crystal  symmetry  case  theory  remark  energy relative to the R3m phase [meV per atom]
tetragonal ordered Cd₀.₅Zn₀.₅Se  P-4m2, no. 115  -  DFT-LDA  -  -12.16
cubic GeTe  F-43m, no. 216  -  DFT (PBE)  -  253.6
zinc blende SiC  -  -  DFT (PBE)  -  0.47
tetragonal SrTiO₃  P4mm, no. 99  -  PBE+U  -  0.00
hexagonal ordered Si₀.₅Sn₀.₅  P6₃mc, no. 186  input structure: variant 1 in space group P63mc  DFT (PBE)  doubtful: it includes the strain energy of another functional's geometry  2.33
trigonal ordered Mg₀.₅Zn₀.₅O  P3m1, no. 156  -  revPBE  -  -15.42
zinc-blende ZnS  F-43m  -  PET-OMat-S (machine-learned potential)  -  -0.62
orthorhombic perovskite BaTiO₃  -  -  DFT (PBEsol)  -  0.33